{"compound": "near-interface W_Ga with added H in a-SiO2/a-InGaZnO4 (model 2)", "system": "distance from interface 1 into the amorphous InGaZnO4: 1.8 Å", "method": "HISS", "remark": "one site in one model; shallow levels aren't counted; the passivant doesn't stay bonded at the defect; includes a wider rearrangement of the stack", "equilibrium charge state for EF = E_VBM of a-InGaZnO4 [e]": 4, "equilibrium defect charge in the n-type limit, EF = EC of amorphous InGaZnO4 [e]": 1}